Q: What does r2SCAN give for Na$_2$CePrS$_4$ (P2/m)?
A: The electron effective mass is 0.92 mₑ.

Q: What does r2SCAN give for ScNbO$_4$ (I4$_1$/a)?
A: The electron effective mass is 2.50 mₑ.

Q: What does r2SCAN+rVV10 give for NbP2S6 (P1)?
A: The electron effective mass is 1.80 mₑ.

Q: What does r2SCAN give for ErPaV$_2$O$_8$ (I$\bar{4}$)?
A: The electron effective mass is 9.70 mₑ.

Task: estimate the r2SCAN result for SbO$_2$F (Pnna).
Answer: electron effective mass 0.48 mₑ

Task: estimate the r2SCAN+rVV10 result for Rb$_2$TeS$_4$ (C2/m).
Answer: electron effective mass 1.10 mₑ

Q: What does r2SCAN give for CaRhF$_6$ (R$\bar{3}$)?
A: The electron effective mass is 8.50 mₑ.

Q: What does r2SCAN give for CaLa$_2$HfO$_6$ (R3)?
A: The electron effective mass is 6.50 mₑ.